Relaxed structures from a DFT study of these cases:
- dicarbonyl(methylcyclopentadienyl)(nitrosyl)molybdenum adsorbed on a full inhibitor layer of acetic acid (bound by AcOH + OH* → C2H3O2* + H2O; 3.4 per nm²) on amorphous SiO2 with 4.1 OH per nm²
- the reaction [C2H3O2]* + Mo(MeCp)(CO)2(NO) → [C2H3O2]Mo(MeCp)(CO)(NO)* + CO (Mo(MeCp)(CO)2(NO) = dicarbonyl(methylcyclopentadienyl)(nitrosyl)molybdenum) at a full inhibitor layer of acetic acid (bound by AcOH + OH* → C2H3O2* + H2O; 3.4 per nm²) on amorphous SiO2 with 4.1 OH per nm²
- the reaction Mo(MeCp)(CO)2(NO) → Mo(MeCp)(CO)(NO)* + CO (Mo(MeCp)(CO)2(NO) = dicarbonyl(methylcyclopentadienyl)(nitrosyl)molybdenum) at a full inhibitor layer of acetic acid (bound by AcOH + OH* → C2H3O2* + H2O; 3.4 per nm²) on amorphous SiO2 with 4.1 OH per nm²
- the reaction O-H* + Mo(MeCp)(CO)2(NO) → O-Mo(CO)2(NO)* + MeCpH (Mo(MeCp)(CO)2(NO) = dicarbonyl(methylcyclopentadienyl)(nitrosyl)molybdenum) at a full inhibitor layer of acetic acid (bound by AcOH + OH* → C2H3O2* + H2O; 3.4 per nm²) on amorphous SiO2 with 4.1 OH per nm²
- dicarbonyl(methylcyclopentadienyl)(nitrosyl)molybdenum adsorbed on a full inhibitor layer of acetic acid (bound by AcOH + OH* → C2H3O2* + H2O; 3.4 per nm²), less one molecule per cell, on amorphous SiO2 with 4.1 OH per nm²
- the reaction O-H* + Mo(MeCp)(CO)2(NO) → O-Mo(CO)2(NO)* + MeCpH (Mo(MeCp)(CO)2(NO) = dicarbonyl(methylcyclopentadienyl)(nitrosyl)molybdenum) at a full inhibitor layer of acetic acid (bound by AcOH + OH* → C2H3O2* + H2O; 3.4 per nm²), less one molecule per cell, on amorphous SiO2 with 4.1 OH per nm²
- the reaction [C2H3O2]* + Mo(MeCp)(CO)2(NO) → [C2H3O2]Mo(MeCp)(CO)(NO)* + CO (Mo(MeCp)(CO)2(NO) = dicarbonyl(methylcyclopentadienyl)(nitrosyl)molybdenum) at a full inhibitor layer of acetic acid (bound by AcOH + OH* → C2H3O2* + H2O; 3.4 per nm²), less one molecule per cell, on amorphous SiO2 with 4.1 OH per nm²
- the reaction Mo(MeCp)(CO)2(NO) → Mo(MeCp)(CO)(NO)* + CO (Mo(MeCp)(CO)2(NO) = dicarbonyl(methylcyclopentadienyl)(nitrosyl)molybdenum) at a full inhibitor layer of acetic acid (bound by AcOH + OH* → C2H3O2* + H2O; 3.4 per nm²), less one molecule per cell, on amorphous SiO2 with 4.1 OH per nm²

They can include metastable forms and reference structures, such as a clean host or a free molecule. Learned potentials proposed many of the starting structures, and made any amorphous part.

A slab (C16H27MoNO67Si29), relaxed in r2SCAN+rVV10 with the first 34 atoms held:
141
Lattice="12.0481 0 0 -0.1842 12.0409 0 0 0 27.5" pbc="T T F"
H 6.495 8.504 6
H 1.397 2.37 6.221
H 5.891 4.253 6.189
H 11.44 11.547 6.235
O 0.269 11.591 6.618
O 0.771 2.226 6.933
O 8.161 3.645 7.092
H 10.633 4.226 7.212
Si 6.606 3.958 7.436
Si 6.571 8.685 7.449
Si 0.771 0.764 7.654
O 7.192 10.182 7.743
H 2.94 4.14 7.884
Si 9.444 3.98 8.027
O 5.941 2.668 8.148
O 7.549 7.546 8.092
O 5.076 8.57 8.086
O 2.237 0.405 8.21
O 6.488 5.182 8.481
O 9.145 0.083 8.704
O 11.695 0.874 8.784
O 9.067 5.368 8.81
O 3.884 10.753 8.875
O 9.703 2.679 8.951
Si 7.654 6.183 8.968
Si 7.948 10.878 9
Si 3.326 0.06 9.347
Si 10.2 1.178 9.301
Si 4.285 9.267 9.312
O 8.806 9.659 9.647
O 2.968 8.441 9.835
O 6.863 11.426 10.101
O 5.329 9.28 10.562
O 2.308 11.819 10.685
Si 3.002 4.297 9.325
O 3.016 5.892 9.459
O 4.473 1.162 9.662
Si 5.353 2.52 9.657
O 4.367 3.744 9.989
O 1.786 3.582 10.127
O 7.316 6.457 10.521
Si 2.846 7.02 10.572
O 6.537 2.655 10.765
O 10.338 1.104 10.907
Si 9.193 9.492 11.221
O 1.405 6.77 11.274
O 10.671 10.03 11.511
O 11.739 3.277 11.574
O 4.13 7.034 11.582
Si 1.311 3.313 11.656
O 9.011 7.979 11.739
Si 7.101 11.5 11.709
O 9.043 3.187 11.76
Si 10.453 2.37 11.927
Si 4.973 8.397 11.92
Si 7.597 2.475 11.971
Si 7.678 7.085 11.957
Si 1.996 0.291 12.13
O 7.906 0.894 12.06
O 8.173 10.379 12.096
O 1.969 1.922 12.204
O 0.31 11.825 12.353
O 6.408 7.944 12.521
O 1.758 4.572 12.602
O 5.857 11.302 12.732
Si 1.22 6.106 12.756
Si 11.402 10.628 12.822
O 4.003 9.256 12.882
O 8.006 5.938 13.035
O 2.731 11.605 13.251
O 10.711 1.832 13.42
O 7.046 2.874 13.45
O 11.756 6.069 13.369
O 0.199 9.374 13.392
O 1.955 7.249 13.661
H 5.397 5.227 13.94
O 10.367 11.279 13.903
Si 3.349 10.277 13.954
Si 1.142 8.48 14.359
Si 5.864 11.406 14.368
Si 10.229 0.729 14.497
Si 8.55 5.716 14.536
O 9.165 4.225 14.624
O 6.118 0.894 14.828
O 8.662 1.052 14.774
Si 7.326 1.958 14.772
H 4.102 6.107 14.811
C 5.062 5.609 14.907
Si 11.324 6.466 14.894
O 9.741 6.766 14.914
O 2.272 9.502 14.893
O 7.151 10.491 14.883
O 4.511 10.774 14.943
H 9.593 3.951 15.45
O 0.118 7.765 15.407
O 1.68 5.064 15.452
C 6.083 6.538 15.468
H 4.963 4.742 15.567
O 7.337 5.967 15.592
H 9.445 9.798 15.801
O 11.005 0.861 15.908
O 5.897 7.659 15.851
O 11.553 5.202 15.952
O 7.172 2.86 16.138
C 0.75 4.658 16.105
C 7.456 10.452 16.19
H 8.347 8.579 16.436
H 10.547 1.444 16.532
C 8.644 9.629 16.519
H 0.488 2.63 16.564
H 2.197 11.498 16.692
O 6.778 11.056 17.002
O 9.214 2.893 17.074
C 0.798 3.542 17.084
H 3.954 9.334 17.133
C 8.014 3.088 17.16
O 4.276 2.189 17.311
H 1.821 3.401 17.426
H 8.97 9.835 17.535
C 4.855 1.251 17.704
C 1.986 11.459 17.759
H 0.11 3.708 17.91
H 1.072 10.873 17.895
H 1.97 0.433 18.104
H 7.05 4.689 18.105
C 3.962 9.801 18.107
O 9.408 6.368 18.186
C 7.333 3.661 18.349
C 3.113 10.847 18.524
H 6.419 3.111 18.562
Mo 5.368 11.691 18.552
C 10.302 5.897 18.685
H 7.999 3.651 19.205
H 5.613 8.703 19.159
C 4.866 9.482 19.174
N 6.711 0.547 19.587
C 3.505 11.214 19.851
C 4.568 10.353 20.253
O 7.398 1.091 20.393
H 3.026 11.969 20.456
H 5.071 10.378 21.209

A slab (C15H27MoNO66Si29), relaxed in r2SCAN+rVV10 with the first 34 atoms held:
139
Lattice="12.0481 0 0 -0.1842 12.0409 0 0 0 27.5" pbc="T T F"
H 6.495 8.504 6
H 1.397 2.37 6.221
H 5.891 4.253 6.189
H 11.44 11.547 6.235
O 0.269 11.591 6.618
O 0.771 2.226 6.933
O 8.161 3.645 7.092
H 10.633 4.226 7.212
Si 6.606 3.958 7.436
Si 6.571 8.685 7.449
Si 0.771 0.764 7.654
O 7.192 10.182 7.743
H 2.94 4.14 7.884
Si 9.444 3.98 8.027
O 5.941 2.668 8.148
O 7.549 7.546 8.092
O 5.076 8.57 8.086
O 2.237 0.405 8.21
O 6.488 5.182 8.481
O 9.145 0.083 8.704
O 11.695 0.874 8.784
O 9.067 5.368 8.81
O 3.884 10.753 8.875
O 9.703 2.679 8.951
Si 7.654 6.183 8.968
Si 7.948 10.878 9
Si 3.326 0.06 9.347
Si 10.2 1.178 9.301
Si 4.285 9.267 9.312
O 8.806 9.659 9.647
O 2.968 8.441 9.835
O 6.863 11.426 10.101
O 5.329 9.28 10.562
O 2.308 11.819 10.685
Si 3.001 4.297 9.326
O 3.012 5.892 9.461
O 4.473 1.163 9.662
Si 5.353 2.521 9.658
O 4.367 3.745 9.989
O 1.786 3.582 10.129
O 7.315 6.457 10.521
Si 2.845 7.021 10.574
O 6.536 2.66 10.767
O 10.338 1.103 10.906
Si 9.194 9.491 11.221
O 1.404 6.772 11.278
O 10.675 10.022 11.507
O 11.739 3.276 11.575
O 4.129 7.035 11.583
Si 1.31 3.313 11.658
O 9.009 7.978 11.739
Si 7.102 11.501 11.709
O 9.046 3.187 11.759
Si 10.454 2.367 11.928
Si 4.973 8.398 11.921
Si 7.597 2.478 11.971
Si 7.675 7.085 11.956
Si 1.996 0.291 12.129
O 7.904 0.897 12.055
O 8.176 10.382 12.096
O 1.968 1.922 12.205
O 0.31 11.822 12.349
O 6.407 7.945 12.521
O 1.755 4.572 12.606
O 5.859 11.301 12.733
Si 1.219 6.106 12.759
Si 11.406 10.622 12.817
O 4.002 9.258 12.882
O 8.001 5.936 13.035
O 2.729 11.606 13.251
O 10.712 1.829 13.42
O 11.755 6.072 13.373
O 0.206 9.37 13.387
O 7.056 2.88 13.452
O 1.957 7.244 13.668
O 10.368 11.272 13.896
H 5.398 5.207 13.956
Si 3.349 10.279 13.955
Si 1.146 8.48 14.36
Si 5.863 11.413 14.369
Si 10.227 0.72 14.492
Si 8.545 5.726 14.537
O 9.157 4.233 14.646
O 6.112 0.903 14.821
O 8.657 1.036 14.756
Si 7.332 1.957 14.773
H 4.096 6.097 14.809
C 5.059 5.606 14.916
Si 11.321 6.476 14.896
O 9.738 6.776 14.911
O 2.274 9.501 14.894
O 7.146 10.499 14.895
O 4.51 10.78 14.943
H 9.705 4.029 15.415
O 0.118 7.77 15.409
O 1.66 5.06 15.471
C 6.073 6.55 15.463
H 4.964 4.751 15.592
O 7.333 5.989 15.59
O 5.881 7.672 15.835
H 9.449 9.84 15.833
O 10.994 0.85 15.907
O 11.53 5.204 15.953
O 7.189 2.857 16.14
C 0.724 4.653 16.112
C 7.453 10.482 16.201
H 8.348 8.61 16.437
H 10.512 1.417 16.53
H 0.458 2.619 16.547
C 8.639 9.659 16.539
H 2.258 11.561 16.637
O 6.78 11.104 17.004
O 9.218 2.758 17.106
C 0.757 3.527 17.081
C 8.04 3.054 17.164
H 3.991 9.371 17.166
O 4.298 2.267 17.313
H 1.774 3.386 17.44
H 8.952 9.857 17.56
C 4.874 1.327 17.704
C 2.01 11.511 17.697
H 1.104 10.906 17.795
H 0.052 3.679 17.896
H 1.961 0.478 18.039
H 7.241 4.78 18.043
C 3.979 9.863 18.128
C 7.396 3.733 18.319
H 6.419 3.298 18.52
C 3.122 10.919 18.499
Mo 5.377 11.765 18.557
H 8.037 3.67 19.193
H 5.604 8.79 19.245
C 4.861 9.572 19.221
N 6.724 0.622 19.587
C 3.487 11.323 19.824
C 4.543 10.475 20.269
H 3.177 0.05 20.399
O 7.412 1.17 20.388
H 5.025 10.524 21.234
